{"compound": "intermetallic TaWMo4Al2", "space_group": "R-3m", "system": "Al_Mo⁰ center (8-fold site), 32-atom cell", "method": "PBEsol", "density of states within about 0.4 eV of the Fermi energy [states/eV per atom]": 0.872}
{"compound": "ordered Mg0.5Zn1.5LaAl2", "space_group": "C222", "method": "r2SCAN+SOC", "density of states within about 0.4 eV of the Fermi energy [states/eV per atom]": 0.313}
{"compound": "intermetallic Ca4AuZn", "space_group": "P4/mmm", "system": "Ar_i⁰ center, 24-atom cell", "method": "r2SCAN", "density of states within about 0.4 eV of the Fermi energy [states/eV per atom]": 0.701}
{"compound": "Zr4Co7Ge6", "space_group": "Im-3m", "system": "Ga substituting for Co (6-fold site), 1 in 14", "method": "rMS-RPBEl", "density of states within about 0.4 eV of the Fermi energy [states/eV per atom]": 0.657}